crystal  symmetry  functional  result
orthorhombic Ba$_4$AgGe$_3$  Pmm2  r2SCAN  number of electrons in occupied 5p states per Ba atom 6.0; centroid of the occupied Ba 5p PDOS (E$_F$ = 0) -14.11 eV; number of electrons in occupied 4d states per Ag atom 9.8; centroid of the occupied Ag 4d PDOS (E$_F$ = 0) -4.93 eV; number of electrons in occupied 4s states per Ge atom 1.7; centroid of the occupied Ge 4s PDOS (E$_F$ = 0) -7.88 eV
orthorhombic SnHgK₂Te₂Se₂  Fmm2  r2SCAN+rVV10  zz component of the Te electric-field-gradient tensor in its principal axis system -45.2 ×10²¹ V/m²; Te-site field-gradient asymmetry parameter 1; zz component of the Se electric-field-gradient tensor in its principal axis system -27.1 ×10²¹ V/m²; Se-site field-gradient asymmetry parameter 0.99
orthorhombic FeTi$_6$N$_4$  Cmcm  r2SCAN  number of electrons in occupied 3d states per Fe atom 6.9; centroid of the occupied Fe 3d PDOS (E$_F$ = 0) -1.90 eV; number of electrons in occupied 3d states per Ti atom 2.6; centroid of the occupied Ti 3d PDOS (E$_F$ = 0) -3.01 eV; number of electrons in occupied 2p states per N atom 4.2; centroid of the occupied N 2p PDOS (E$_F$ = 0) -5.43 eV
triclinic C$_{18}$H$_{17}$FO$_2$S  P-1  r2SCAN+rVV10  computed VBM–CBM gap 3.6 eV
Sc2NiIn2Sn4  Cmmm  r2SCAN  spectral width of the hyperbolic regime 0.00 eV; average imaginary part of the interband relative permittivity (800–2500 nm) 42
monoclinic NiH$_3$IO$_6$·6H$_2$O  Pc  HSE06  computed direct gap E$_g$^dir 4.33 eV; computed E$_g$ (with SOC) 4.30 eV
trigonal Ce$_3$Br$_7$Cl  P3m1  r2SCAN+rVV10  magnetisation μ$_{0M}$ 0.11 T; DOS spin polarization at E$_F$ 100 %
monoclinic NaHgMnCl$_6$  C2/c  HSE06  computed VBM–CBM gap 2.0 eV
monoclinic FeHfCl$_6$  C2/c  r2SCAN+U+rVV10  effective mass of electrons in the layer plane 5.1 m₀; electron effective mass m$_n$* (density of states) 9.7 m₀; effective conduction band density of states (300 K) 7.6e+20 per cm³; energy separation to the next conduction band of the same spin 0.05 eV; effective mass (holes) 19 m₀; in-plane hole effective mass m*$_h$,∥ 13 m₀
tetragonal Ba$_2$Ir$_3$ZnSn$_4$  P-4m2  r2SCAN  lightness (L*) 81; a* (CIELAB colour) -2; b* value 17; C* (CIELAB color) 18
orthorhombic BaB$_2$Se$_6$  Cmce  r2SCAN  C$_{11}$ 52.1 GPa; C$_{12}$ 37.7 GPa; C$_{13}$ 7.3 GPa; C$_{22}$ 66.2 GPa; C$_{23}$ 9.1 GPa; C$_{33}$ 30.2 GPa
rhombohedral ZnP$_2$N$_4$  R-3  r2SCAN  formation energy from the elements -0.6 eV per atom